Computed values

an N dangling bond (backed by three Ga) near the interface of HfO2 on GaN(0001), 1.2 Å into the GaN from interface 2, the N face, (000-1), of GaN against HfO2, total charge 0, reaction: N• + H2 → N-H + H
functional: r2SCAN+rVV10
remark: one path at one site in one model; the released atom ends up bonded, not free; the products have a lower arrangement; not checked against measurements
final-state energy relative to the isolated neutral dangling bond and gas-phase H$_2$: -1.22 eV